crystal; symmetry; theory; remark; net magnetization [μB per atom]
HNpO; R-3m, rhombohedral; r2SCAN; -; 0.00
H2O2Pb4S5Sr2; R-3m, rhombohedral; r²SCAN+rVV10; -; 0.00
Ir2O7Th2; Fd-3m, cubic; r2SCAN; -; 0.00
N3OZr4; R-3m, rhombohedral; r2SCAN; -; 0.00
Cs2BaZn4Ga4Sb8O32; P-4; r2SCAN; -; 0.00
Ir7La16MnO48; P-1, triclinic; r2SCAN; the magnetic order is undecided; 0.14
Mg6O7; P-3m1, trigonal; r2SCAN; -; 0.00
Al2Ni3Si; P-3m1, trigonal; r2SCAN; -; 0.00
KO3Pt; Pn-3, cubic; r2SCAN; -; 0.20
CuLuO3; Pnma, orthorhombic; r²SCAN+U; -; 0.00
Mg3Se5Sr2; C2/m, monoclinic; r²SCAN+rVV10; -; 0.00
F4K3O2TiTl; Cm, monoclinic; r²SCAN+rVV10; -; 0.00